Computed values

formula, space group, case, functional, result, experimental value
sphalerite (zinc sulfide), -, +1.6% isotropic strain within the (001) plane, PBEsol on HSE06 bands + spin-orbit coupling, "direction-averaged μe at 300 K 446.6 cm²/(V s); mean electron mobility in the plane of strain at 300 K 447.9 cm²/(V s); μe at 300 K (⊥ strained plane) 444.0 cm²/(V s); 300 K hole mobility μp, avg. over crystal directions 62.08 cm²/(V s); average hole mobility in the strained plane at 300 K 54.56 cm²/(V s); hole mobility μ⊥ at 300 K (perpendicular to the strain plane) 77.12 cm²/(V s)", "unstrained ZnS (zincblende, F-43m): electron mobility 0.014 m²/(V s) (293 K); unstrained ZnS (β, zincblende, F-43m): hole mobility 10 cm²/(V s)"
3C-gallium phosphide, -, 1.5 GPa, PBEsol on HSE06 bands + spin-orbit coupling, "direction-averaged μe at 300 K 287.7 cm²/(V s); 300 K hole mobility μp, avg. over crystal directions 256.3 cm²/(V s)", "GaP (F-43m) at ambient pressure: electron mobility 150 cm²/(V s) (298 K); GaP (zincblende, F-43m) at ambient pressure: hole mobility 150 cm²/(V s) (300 K)"
trigonal BAlP2, P3m1, -, PBEsol on HSE06 bands + spin-orbit coupling, "direction-averaged μe at 300 K 605.9 cm²/(V s); in-plane (basal) electron mobility at 300 K 542.0 cm²/(V s); μe,∥c (300 K) 733.6 cm²/(V s); 300 K hole mobility μp, avg. over crystal directions 271.6 cm²/(V s); μh,ab (300 K) 331.6 cm²/(V s); hole mobility along the c axis at 300 K 151.5 cm²/(V s)", -
wurtzite AlN, P63mc, -1% biaxial strain in the (0001) plane, PBEsol on HSE06 bands + spin-orbit coupling, "direction-averaged μe at 300 K 810.9 cm²/(V s); mean electron mobility in the plane of strain at 300 K 909.1 cm²/(V s); μe at 300 K (⊥ strained plane) 614.4 cm²/(V s); 300 K hole mobility μp, avg. over crystal directions 47.98 cm²/(V s); average hole mobility in the strained plane at 300 K 19.23 cm²/(V s); hole mobility μ⊥ at 300 K (perpendicular to the strain plane) 105.5 cm²/(V s)", "unstrained AlN (P63mc): electron mobility 426 cm²/(V s), hole mobility 14 cm²/(V s) (298 K)"
rhombohedral ScAlN2, R-3m, -, PBEsol on HSE06 bands + spin-orbit coupling, "direction-averaged μe at 300 K 516.6 cm²/(V s); in-plane (basal) electron mobility at 300 K 504.3 cm²/(V s); μe,∥c (300 K) 541.3 cm²/(V s); 300 K hole mobility μp, avg. over crystal directions 326.3 cm²/(V s); μh,ab (300 K) 179.7 cm²/(V s); hole mobility along the c axis at 300 K 619.4 cm²/(V s)", -
B3 zinc oxide, -, -, PBEsol on HSE06 bands + spin-orbit coupling, direction-averaged μe at 300 K 309.0 cm²/(V s); mean electron mobility in the plane of strain at 300 K 309.0 cm²/(V s); μe at 300 K (⊥ strained plane) 309.0 cm²/(V s), "ZnO (phase not stated): electron mobility 183 cm²/(V s) (single crystal, 2e+18 carriers per cm³, 298 K, Hall mobility, n-type, gas-phase grown)"
cubic aluminum phosphide, -, +1.2% [110]/[001] shear strain, PBEsol on HSE06 bands + spin-orbit coupling, "direction-averaged μe at 300 K 518.5 cm²/(V s); 300 K hole mobility μp, avg. over crystal directions 144.1 cm²/(V s)", "unstrained AlP (zincblende, F-43m): electron mobility 80 cm²/(V s) (300 K, intrinsic)"
MgZnO2, P3m1, +2% biaxial strain in the (0001) plane, PBEsol on HSE06 bands + spin-orbit coupling, direction-averaged μe at 300 K 160.6 cm²/(V s); mean electron mobility in the plane of strain at 300 K 188.9 cm²/(V s); μe at 300 K (⊥ strained plane) 103.8 cm²/(V s), -